## Ru6ZrHf5 (Cmmm)
r²SCAN results
volume: 16.9 A^3/atom

## Pd3Co4 (Immm)
PET-OMat-S (machine-learned potential) results
volume: 12.9 A^3/atom

## Pd3Se (Cmcm), (110) surface plane, 13.6 Å film
PBEsol results
DOS within ~0.2 eV of E_F: 0.622 states/eV per atom

## BiMoTi4 (C2/m), (110) surface plane, 12.9 Å film
PBEsol results
surface energy σ: 1.74 J/m^2

## Mn3Fe4 (I4/mmm), (101) surface, 8.2 Å film
r²SCAN results
DOS within ~0.2 eV of E_F: 0.810 states/eV per atom
DOS spin polarization near E_F: -57.46 %

## Pb4SSe3 (P2_1/m), neutral selenium vacancy (site 3 of 3), 32-atom cell, from the pure elements
r²SCAN+rVV10+SOC results
defect formation energy: 2.26 eV

## Au3Mn (P6_3/mmc)
PBEsol results
remark: not the ground state
net spin moment: 1.08 μ_B/atom

## HgTl2SiTe4 (I-42m)
PBEsol results
volume: 30.3 A^3/atom

## Al5Mn2Sc (I4/mmm), (100) surface plane, 5.9 Å film
r²SCAN results
DOS within ~0.2 eV of E_F: 0.595 states/eV per atom
largest single-site spin moment (m_max): 3.920 μB

## Na (Im-3m), Ti substituting for Na, 1 in 32
PBEsol results
remark: doubtful
total spin moment m_s of the cell: 3.912 μB

## Zn6Cu2Mn (C2/m), (010) surface plane, 7.6 Å film
HSE12 results
remark: not the ground state; doubtful
DOS within ~0.2 eV of E_F: 0.292 states/eV per atom
DOS spin polarization near E_F: -21.08 %

## CdMg3O4 (Pmn2_1), copper substitutional on magnesium (site 2 of 2), 1 in 12
r²SCAN-L results
total spin moment m_s of the cell: 1 μB
largest single-site spin moment (m_max): 0.640 μB

## ZnMgSe2 (Cm), aluminum substitutional on zinc (site 1 of 4), 1 in 8
PBEsol results
theoretical maximum bandgap in the neighbourhood of the Fermi energy: 1.602 eV
theoretical energy separation between the highest filled and lowest empty states: 0.000 eV

## Zn2Pt9Hf (P4/mmm), neutral hafnium-on-zinc antisite, 24-atom cell, from the pure elements
HSE06 results
remark: doubtful: it includes the strain energy of another functional's geometry
defect formation energy: -3.37 eV

## Ca2Ni2Ge (C2/c)
SevenNet-l3i5 (machine-learned potential) results
softest optical mode frequency at q = 0 (negative if unstable): 92.32 cm-1

## InSeO3F (P-1)
PBEsol results
hole effective mass m_h* harmonically averaged over directions: 1.797 mₑ
G_Hill: 24.84 GPa
polycrystalline Young's modulus (Hill): 63.06 GPa
Voigt-Reuss-Hill Poisson ratio ν_VRH: 0.269
aggregate compressional wave velocity V_P: 3.917 km/s